First-principles data

When the gas-phase reaction Al(NiPr2)3 → AlH(NiPr2)2 + iPrN=CMe2 is calculated with ωB97M(2)//PBE0-D3(BJ) (remark: not checked against measurements), the single-step enthalpy barrier at 298 K is 140.0 kJ/mol.

When the reaction HfCp(NMe2)3 → C11H22HfN3* + H* (by C-H scission; HfCp(NMe2)3 = (cyclopentadienyl)tris(dimethylamido)hafnium) at a full inhibitor layer of CF3COOH (bound by CF3COOH → C2O2F3* + ½ H2; 6.1 per nm²) on bare Cu(111) (1.48 nm² cell, gas at 10 Pa) is calculated with transition-state theory on optB88-vdW//r2SCAN+rVV10 (remark: not checked against measurements; a higher saddle may lie on the way; a surface atom is drawn up, over an unknown barrier; an unconfirmed saddle; the adsorbed precursor is ionized, so this holds only at about one per cell; the inhibitors move aside, over an unknown barrier; with estimated vibrations), the Arrhenius activation energy of the surface reaction starting from the adsorbed state at 250 °C is 2.42 eV and the log10 of the rate constant from the adsorbed state in s⁻¹ at 250 °C is -10.6.

We ran DD-PBE0 on HSE06 geometries on interstitial Hf in diamond cubic Si in Fd-3m (charge +1, spin 3/2, about Td symmetry, nucleus: Si with 4 Si at 2.34 to 2.36 Å, 4.54 Å from the atom with the most spin, mean of 12 alike) (remark: the isotropic part lacks core polarization) and found that its ²⁹Si isotropic hyperfine coupling constant is -6.00 MHz and its ²⁹Si anisotropic HFCC A$_{aniso}$ (A∥ = A$_{iso}$ + 2A_aniso) is -0.09 MHz.

When an O atom (bonded to 1 Ga and 2 Zn; 3.77 Å from the defect) at interstitial H (charge +1; as a hydroxyl; nearest metals Zn at 2.2 Å, Zn at 2.6 Å, In at 2.6 Å, In at 2.7 Å and In at 2.8 Å) in amorphous indium gallium zinc oxide with an atomic ratio of In:Ga:Zn = 4:2:3 is calculated with DFT-r2SCAN (remark: not checked against measurements; a learned potential made the glass; without the cell's charged background, about 0.2 eV higher per unit of positive charge; with the core hole its sign may differ), the initial-state O 1s core-level shift (CLS) from the mean O binding energy in the defect-free film is -0.05 eV and the initial-state chemical shift of the O 1s XPS binding energy from the same atom's defect-free value is 0.16 eV.

We ran dielectric-dependent range-separated hybrid r2SCAN on H substitutional at the S site of freestanding single-layer 1T-SnS$_{2}$ and found that its preferred charge state when the Fermi level lies at the middle of the band gap is 1 e, its most positive thermodynamically stable charge is 1 e and its lowest accessible stable charge state q is -1 e.

When the reaction CoCl2(NH3)* + NH3(g) → CoCl2(NH3)2* at the added Co atom (originally bonded to 3 Co) on Co(0001) with an adatom (1.31 nm² cell) is calculated with RPBE//r2SCAN+rVV10 (remark: not checked against measurements; a state may be metastable), the energy of reaction for ligand uptake is -0.50 eV.

We ran DFT-HSE06 on one added water molecule (whole or as two hydroxyls) in amorphous In-Ga-Zn oxide (In:Ga:Zn = 4:1:1) (mean over sites beside voids, Fermi level at the conduction band minimum, against water vapour) (remark: a learned potential made the glass; not checked against measurements, and a related check on crystals missed; without dispersion) and found that its formation energy (charge 0, as two hydroxyls) is -1.16 eV and its formation energy (charge 0, as a whole molecule) is -0.48 eV.

We ran DFT-PBEsol on the band of the symmetric Hf-N stretch of N bonded to two C and Hf (mixed with the rock of CH3 bonded to N; one mode per cell) at the reacting site after the step Ge-H* + Hf(NMe2)4 → Ge-Hf(NMe2)3* + HNMe2 on Ge(100)-(2×1):H with one H bonded to each Ge of every dimer (1.3 nm² cell) (remark: not checked against measurements; the product may have lower forms; rough, from few k-points) and found that its in-plane IR intensity per cell (x + y) is 45 km/mol.